shorted parallel-plate capacitor made of (0001)-oriented WZ Zn₀.₆₇Mg₀.₃₃O and (001)-oriented, nickel-terminated NiAl electrodes, 8 cation planes thick, ordered alloy with zigzag chains of the rarer cation, CsCl-type NiAl strained to fit the film, abrupt single-domain model, at the interface that the polarization points away from | r2SCAN+rVV10 (remark: not checked against measurements) | areal density of contacts from the film's Mg to the electrode's Ni 7.3 per nm² | shortest length of contacts from the film's Mg to the electrode's Ni 2.79 Å | mean length of contacts from the film's Mg to the electrode's Ni 2.96 Å